InGaZnO₄ (amorphous, quench rate = 3 K/ps), In atom (neighbours O at 2.10, 2.12, 2.14, 2.16, 2.20 and 2.49 Å; nearest metal Ga at 3.34 Å; 2.63 Å from the defect) at interstitial H (charge +1; as a hydroxyl; nearest metals Zn at 2.4 Å, Zn at 2.5 Å, In at 2.6 Å, In at 2.8 Å and Ga at 3.3 Å); LAK ΔSCF on r2SCAN geometries (remark: not checked against measurements; a learned potential made the glass; without the cell's charged background, about 0.2 eV higher per unit of positive charge); ΔEB(In 3d) with respect to the pristine-film In average 0.15 eV
Al₂O₃/In₀.₅Ga₀.₅As(001) stack (cation-terminated substrate), In atom (bonded to 3 As at 2.68 to 2.75 Å and 1 In at 3.07 Å; 2.1 Å from the defect's centre; 6.8 Å into the In0.5Ga0.5As from the interface) at an As vacancy (charge +1; 7.9 Å into the In0.5Ga0.5As from the interface) in a stack; PBEsol ΔSCF on HSE06 geometries (remark: atoms' shifts narrowly missed their lab check; one small model of the interface; the alloy is an ordered stand-in); ΔEB(In 3d) relative to the same atom in the defect-free system 0.10 eV; In 3d ΔBE, initial-state part (with defect minus without, same atom) 0.22 eV; In 3d chemical shift due to final-state effects, relative to the same atom in the defect-free system -0.12 eV
amorphous In₂O₃, In atom (with a share of the trapped electrons; neighbours O at 2.07, 2.18, 2.21 and 2.30 Å; nearest metal In at 2.97 Å; 4.66 Å from the defect) at interstitial H (charge -1; as a hydroxyl; nearest metals In at 2.4 Å, In at 2.5 Å, In at 2.6 Å, In at 2.8 Å and In at 3.1 Å); HSE06 ΔSCF on r2SCAN geometries (remark: not checked against measurements; a learned potential made the glass; the structure isn't a minimum in HSE06; metals trap two of the electrons, and in HSE06 such forms are almost never as stable as charge +1; includes a lasting rearrangement of the glass; without the cell's charged background, about 0.2 eV higher per unit of positive charge); ΔEB(In 3d) with respect to the pristine-film In average -0.11 eV
amorphous multicomponent oxide with In, Ga and Zn cations in a mole ratio of 2:1:2, In atom (neighbours O at 2.04, 2.06, 2.16 and 2.27 Å; H at 1.80 Å; nearest metal Zn at 2.78 Å; 1.8 Å from the defect) at interstitial H (charge -1; as H on metal; nearest metals In at 1.8 Å, Zn at 1.8 Å, In at 3.0 Å, Zn at 3.1 Å and Zn at 3.2 Å); r2SCAN ΔSCF (remark: not checked against measurements; a learned potential made the glass; usually not the lowest form at this charge; without the cell's charged background, about 0.2 eV higher per unit of positive charge); ΔEB(In 3d) with respect to the pristine-film In average -0.43 eV
amorphous multicomponent oxide with In, Ga and Zn cations in a mole ratio of 2:2:1, In atom (neighbours O at 2.11, 2.12, 2.17, 2.34 and 2.39 Å; H at 1.89 Å; nearest metal Zn at 2.94 Å; 1.89 Å from the defect) at interstitial H (charge -1; as H on metal; nearest metals In at 1.9 Å, In at 2.0 Å, In at 2.2 Å, Zn at 2.9 Å and Ga at 3.2 Å); LAK ΔSCF on r2SCAN geometries (remark: not checked against measurements; a learned potential made the glass; usually not the lowest form at this charge; without the cell's charged background, about 0.2 eV higher per unit of positive charge); ΔEB(In 3d) with respect to the pristine-film In average -0.12 eV
amorphous multicomponent oxide with In, Ga and Zn cations in a mole ratio of 10:1:1, In atom (with a share of the trapped electrons; neighbours O at 2.13, 2.14, 2.35 and 2.55 Å; nearest metal In at 2.91 Å; 5.1 Å from the defect) at an O vacancy holding one H (charge -1; as H on metal; the missing O was bonded to 4 In; nearest metals In at 2.2 Å, In at 2.2 Å, In at 2.2 Å, In at 2.3 Å and In at 3.6 Å); r2SCAN ΔSCF (remark: not checked against measurements; a learned potential made the glass; it may ionize in a larger cell; metals trap two of the electrons, and in HSE06 such forms are almost never as stable as charge +1; without the cell's charged background, about 0.2 eV higher per unit of positive charge); ΔEB(In 3d) with respect to the pristine-film In average -0.44 eV
amorphous In-Ga-Zn oxide (In:Ga:Zn = 1:3:6), In atom (with a share of the trapped electrons; neighbours O at 2.09, 2.18, 2.32, 2.57 and 2.61 Å; nearest metal Zn at 2.78 Å; 1.91 Å from the defect) at an O vacancy (charge 0; the missing O was bonded to 1 In and 2 Zn; nearest metals Zn at 1.6 Å, Zn at 1.7 Å, In at 1.9 Å, Zn at 3.0 Å and Zn at 3.0 Å); r2SCAN ΔSCF (remark: not checked against measurements; a learned potential made the glass); ΔEB(In 3d) with respect to the pristine-film In average -0.11 eV
amorphous In-Ga-Zn oxide (In:Ga:Zn = 2:1:1), In atom (with a share of the trapped electrons; neighbours O at 2.16, 2.16, 2.24 and 2.48 Å; nearest metal In at 2.73 Å; 2.77 Å from the defect) at interstitial H (charge -1; as a hydroxyl; nearest metals In at 2.7 Å, In at 2.8 Å, In at 2.9 Å, Ga at 2.9 Å and Ga at 2.9 Å); HSE06 ΔSCF on r2SCAN geometries (remark: not checked against measurements; a learned potential made the glass; metals trap two of the electrons, and in HSE06 such forms are almost never as stable as charge +1; includes a lasting rearrangement of the glass; without the cell's charged background, about 0.2 eV higher per unit of positive charge); ΔEB(In 3d) with respect to the pristine-film In average -0.04 eV
amorphous InGaO_x (In/Ga = 3/1), In atom (with a share of the trapped electrons; neighbours O at 2.12, 2.22, 2.24, 2.27 and 2.61 Å; nearest metal In at 2.79 Å; 5.37 Å from the defect) at an O vacancy holding one H (charge -1; as H on metal; the missing O was bonded to 3 In and 1 Ga; nearest metals Ga at 1.6 Å, In at 2.3 Å, In at 2.6 Å, In at 3.0 Å and In at 3.6 Å); LAK ΔSCF on r2SCAN geometries (remark: not checked against measurements; a learned potential made the glass; it may ionize in a larger cell; metals trap two of the electrons, and in HSE06 such forms are almost never as stable as charge +1; without the cell's charged background, about 0.2 eV higher per unit of positive charge); ΔEB(In 3d) with respect to the pristine-film In average -0.50 eV
amorphous InZnO_x (In/Zn = 1/1), In atom (neighbours O at 2.09, 2.15, 2.20, 2.28 and 2.35 Å; H at 1.97 Å; nearest metal In at 3.36 Å; 1.97 Å from the defect) at an O vacancy holding one H (charge +1; as H on metal; the missing O was bonded to 4 In; nearest metals In at 2.1 Å, In at 2.1 Å, In at 2.4 Å, In at 2.5 Å and In at 3.6 Å); LAK ΔSCF on r2SCAN geometries (remark: not checked against measurements; a learned potential made the glass; without the cell's charged background, about 0.2 eV higher per unit of positive charge); ΔEB(In 3d) with respect to the pristine-film In average -0.02 eV
wurtzite ZnO in P63mc, In on Zn's site next to N on O's site, charge 0, atom: In with 1 N at 2.04 Å and 3 O at 2.09 Å, part of the defect; PBEsol ΔSCF on r2SCAN geometries (remark: such values missed their lab check, which had only other elements); In 3d binding energy minus that of indium substituting for zinc in charge state +1 -0.93 eV
amorphous In-Ga-Zn oxide (In:Ga:Zn = 4:2:3), In atom (neighbours O at 2.01, 2.03, 2.11 and 2.11 Å; nearest metal Zn at 3.20 Å; 2.57 Å from the defect) at an O vacancy (charge +2; the missing O was bonded to 2 In and 1 Zn; nearest metals Zn at 2.0 Å, In at 2.4 Å, In at 2.6 Å, In at 3.1 Å and Zn at 3.1 Å); HSE06 ΔSCF on r2SCAN geometries (remark: not checked against measurements; a learned potential made the glass; without the cell's charged background, about 0.2 eV higher per unit of positive charge); ΔEB(In 3d) with respect to the pristine-film In average 0.71 eV
amorphous In-Ga-Zn oxide (In:Ga:Zn = 3:1:2), In atom (with a share of the trapped electrons; neighbours O at 2.05, 2.10 and 2.15 Å; nearest metal In at 2.81 Å; 3.07 Å from the defect) at interstitial H (charge -1; as a hydroxyl; nearest metals In at 2.6 Å, In at 2.6 Å, Ga at 2.7 Å, Zn at 2.8 Å and In at 3.1 Å); LAK ΔSCF on r2SCAN geometries (remark: not checked against measurements; a learned potential made the glass; it may ionize in a larger cell; metals trap two of the electrons, and in HSE06 such forms are almost never as stable as charge +1; without the cell's charged background, about 0.2 eV higher per unit of positive charge); ΔEB(In 3d) with respect to the pristine-film In average -0.61 eV
amorphous In-Ga-Zn oxide (In:Ga:Zn = 3:1:1), In atom (with a share of the trapped electrons; neighbours O at 2.17, 2.17, 2.18 and 2.40 Å; nearest metal Zn at 2.75 Å; 1.66 Å from the defect) at an O vacancy (charge 0; the missing O was bonded to 2 In and 2 Zn; nearest metals In at 1.7 Å, Zn at 2.1 Å, In at 2.2 Å, Zn at 2.6 Å and Ga at 3.2 Å); LAK ΔSCF on r2SCAN geometries (remark: not checked against measurements; a learned potential made the glass); ΔEB(In 3d) with respect to the pristine-film In average -0.27 eV
amorphous InGaZnO₄ with an amorphous Al₂O₃ overlayer, In atom (bonded to 4 O at 2.05 to 2.18 Å and 1 N at 2.19 Å; bonded to the added N; 1.0 Å into the amorphous InGaZnO4 from the interface) at an O vacancy with added N (charge +2; spin moment 1 μB; 2.6 Å into the amorphous InGaZnO4 from the interface) in a stack; HSE06 ΔSCF (remark: atoms' shifts narrowly missed their lab check; one small model of the interface; the mean of any spin-split line; includes a wider rearrangement of the stack; atoms move off their sites); EB − ⟨EB⟩ for In 3d (average taken inside the amorphous InGaZnO₄ without the defect) 0.58 eV
amorphous In-Ga-Zn oxide (In:Ga:Zn = 5:1:3), In atom (neighbours O at 2.03, 2.03, 2.09, 2.34 and 2.40 Å; nearest metal Ga at 3.03 Å; 3.08 Å from the defect) at interstitial H (charge +1; as a hydroxyl; nearest metals Zn at 2.4 Å, In at 2.7 Å, In at 2.9 Å, In at 2.9 Å and In at 2.9 Å); r2SCAN ΔSCF (remark: not checked against measurements; a learned potential made the glass; includes a lasting rearrangement of the glass; without the cell's charged background, about 0.2 eV higher per unit of positive charge); ΔEB(In 3d) with respect to the pristine-film In average 0.23 eV